bare (0001) face of cobalt, reaction Ru(EtCp)2 → C14H17Ru* + H* (by C-H scission; Ru(EtCp)2 = bis(ethylcyclopentadienyl)ruthenium) at a full inhibitor layer of butanal (bound by butanal → C4H7O* + ½ H2; 6.1 per nm²), less one molecule per cell,, 1.47 nm² cell by optB88-vdW//r2SCAN+rVV10 (remark: not checked against measurements; the reference layer relaxed to a lower form) => transition-state energy referenced to the reactants at infinite separation 0.94 eV, activation energy Ea referenced to the adsorbed state 1.66 eV, ΔETS = ETS(with inhibitor) − ETS(without inhibitor), best site on each surface 1.39 eV, ΔE, separated reactants → adsorbed products 0.68 eV
amorphous Al2O3 on amorphous InGaZnO4, model's 21 Al atoms bonded to four O in the amorphous Al2O3 in a stack by PBEsol on HSE06 geometries (remark: atoms' shifts narrowly missed their lab check; one small model of the interface; the frozen core made Al's shifts 12% off in test molecules) => mean initial-state Al 2p BE shift vs. the mean line inside the a-Al₂O₃ -0.04 eV, minimum initial-state Al 2p core-level shift relative to the mean line inside the amorphous Al₂O₃ -0.64 eV, highest Al 2p core-level BE shift excluding final-state effects, referenced to the mean line inside the amorphous Al₂O₃ 0.72 eV
gaseous TiCp2Cl2, name: dichlorobis(cyclopentadienyl)titanium by PBE0-D3(BJ)//ωB97X-D3(BJ) (remark: not checked against measurements) => ionization energy without geometry relaxation 8.18 eV, adiabatic IE 7.97 eV, vertical electron affinity 1.43 eV, electron affinity E(optimized neutral) − E(optimized anion) 1.85 eV, vertical photodetachment energy of the anion 2.04 eV
the third transition state in the aqueous cleavage of the Si-Cl bond of SiCl3-Cl by water, 3 further explicit waters, in pure water, associative path; at this point: Si-Cl breaks by ωB97M-V/SMD//B3LYP-D4 => Wiberg index of the scissile Si–Cl bond to the leaving group 0.41, IAO-derived charge of the silicon center 1.31 e, IAO charge q(Cl) of the leaving atom -0.59 e